Calculated properties

compound  symmetry  system  functional  remark  result  experimental value
hexagonal Lu2O3  -  -  r²SCAN  -  elastic tensor component C33 204.1 GPa; elastic tensor component C44 90.80 GPa  -
8H-SiC  P63mc, No. 186  +1.5% uniaxial deformation along [11-20], cell otherwise fixed  HSE  -  computed min. direct gap 3.835 eV  unstrained SiC (cubic, F-43m): smallest direct gap = 6.0 eV (300 K)
Mo3Fe3Al2C2  P-4m2  -  GGA-PBE  -  DOS within ~0.2 eV of E_F 0.812 states/eV per atom; degree of spin polarisation around E_F -20.13 %; largest atomic spin magnetic moment 1.717 μ_B  -
Zn2SnGeO6  R3  +2.25% biaxial strain in the (0001) plane, other dimensions held  MACE-MPA-0 (machine-learned potential)  -  E_strain 13.60 meV/atom; half-trace of the in-plane stress tensor (compression negative) 8.130 GPa  -
PtTeSe  P3m1, No. 156  -  PBE+D3(BJ)  -  theoretical density 10.25 g/cc; average distance from each atom to its closest neighbor 2.610 Å; a-axis lattice constant 3.919 Å; lattice constant c 4.893 Å; average distance from the Pt site to its 6 nearest neighbors 2.620 Å  -
Cs2ZrBr3I3  R3m, No. 160  +3% (0001) biaxial strain, out-of-plane dimension fixed  r²SCAN  doubtful  electron effective mass 1.73 m_e  -
Ba4ZrSn3O12  Im-3m, No. 229  -  GGA-PBE  -  volume 14.8 Å^3/atom  -
ordered InSb0.5P0.5  P-4m2, No. 115  cell parameters taken from In2AsP  PET-OMAD-S (machine-learned potential)  without LO-TO splitting  maximum zone-center phonon frequency (no LO-TO splitting) 336 cm⁻¹  -
Na3AgH4O4  Cm, No. 8  ε_[010] = -2.25%, uniaxial  RPBE  doubtful  direction-averaged hole mass m_h (harmonic mean) 2.694 m_e  -
Mg2AsCl  P3m1, No. 156  -  MACE-MPA-0+D3(BJ) (machine-learned potential)  without LO-TO splitting  maximum zone-center phonon frequency (no LO-TO splitting) 322 cm⁻¹  -
Ge2SiC  P3m1, No. 156  (0001) biaxial strain, ε = -1.5%  LDA  -  mean carrier speed at the Fermi energy 5.466 10⁵ m/s; E_strain 5.239 meV/atom; half-trace of the in-plane stress tensor (compression negative) -3.139 GPa  -
HfWO4  Pc, No. 7  strained +6.75% in shear between [001] and [010]  PET-OMAD-S (machine-learned potential)  -  E_strain 14.16 meV/atom; shear component of the stress tensor 7.258 GPa  -
ZnSnO2  P4mm, No. 99  -  vdW-DF-cx  -  electron effective mass 0.51 m_e  -
W3Nb3Al2C4  P3m1, No. 156  -  r²SCAN  -  DOS within ~0.4 eV of E_F 0.461 states/eV per atom  -
Ni7Au  P4/mmm, No. 123  (001) biaxial strain, ε = -1.5%  SevenNet-l3i5 (machine-learned potential)  -  volume 11.6 Å^3/atom  -
CoCl2  -  2D sheet, uniaxial strain ε_xx = +2%, x ∥ shortest lattice vector  r²SCAN  -  magnetic moment 1.00 μ_B/atom  -